amorphous InGaZnO<sub>4</sub>, O atom (neighbours Ga at 1.90 Å (which has 4 O), In at 2.12 Å (5 O), In at 2.30 Å (5 O), In at 2.59 Å (6 O); 3.93 Å from the defect) at an O vacancy (charge +2; the missing O was bonded to 1 In, 1 Ga and 1 Zn; nearest metals In at 2.2 Å, Ga at 2.4 Å, Zn at 2.7 Å, Zn at 2.8 Å and In at 3.2 Å) by r2SCAN with half a core hole (remark: such values missed their lab check; a learned potential made the glass) => O K-edge XAS onset shift vs. the same atom in the defect-free structure 0.24 eV, centre-of-gravity shift of the O K-edge absorption spectrum with respect to the same atom in the defect-free cell -0.77 eV